NbWC (space group P3m1); GGA-PBEsol; density of states within about 0.2 eV of the Fermi energy: 0.357 states/eV per atom; mean Fermi velocity ⟨v_F⟩: 6.349 10⁵ m/s; G_H: 159.8 GPa; Young's modulus (Voigt–Reuss–Hill average): 403.3 GPa; second-order elastic constant C11: 518.6 GPa; second-order elastic constant C12: 137.1 GPa
CdSiCTe (space group R3m); GGA-PBEsol; density of states within about 0.2 eV of the Fermi energy: 0.187 states/eV per atom; mean Fermi velocity ⟨v_F⟩: 3.442 10⁵ m/s